BaLaFeTaO6 (I-4) was studied in MACE-MPA-0 (machine-learned potential), where its lowest optical phonon at the zone centre (negative if imaginary) equals -104.5 cm⁻¹. Within DFT (r2SCAN), BeSe3Te2Zn4 (Imm2) is found to have a lattice constant a of 4.065 Å, a lattice constant b of 4.077 Å, a lattice constant c of 28.77 Å, a density of 5.311 g/cm³ and a mean distance to the nearest neighbour of 2.467 Å. Pt3Cu5 (I-4m2) was studied in PET-OMat-S (machine-learned potential), where its shear modulus (Hill average) equals 57.32 GPa, its Young's modulus (Hill average) equals 155.4 GPa, its elastic constant C11 equals 220.7 GPa, its elastic constant C12 equals 158.7 GPa, its elastic constant C13 equals 156.9 GPa and its elastic constant C33 equals 229.1 GPa. Within rMS-RPBEl, Au2Nb (P6/mmm) (+3% (0001) biaxial strain, out-of-plane dimension fixed) is found to have a theoretical band gap of 0.00 eV. carbon dioxide (Pbcn) (at a pressure of 4.5 GPa) was studied in rVV10, where its mean electron effective mass equals 0.80 m_e. Within PET-OMat-S (machine-learned potential), Cr6FePt5 (Immm) is found to have a volume of 13.1 Å³/atom. Hf4CrN4 (I4/m) was studied in PBEsol+SOC, where its density of states within about 0.2 eV of the Fermi level equals 0.290 states/eV per atom, its largest spin moment on one atom equals 0.381 μB and its largest orbital moment on one atom, in size equals 0.005 μB. CoRhW2 (P1) (P1 site ordering, fraction of unlike pairs = 67%) was studied in DFT (r2SCAN), where its lattice constant a equals 5.128 Å, its lattice constant b equals 5.430 Å, its lattice constant c equals 6.909 Å, its density equals 15.95 g/cm³ and its mean distance to the nearest neighbour equals 2.604 Å.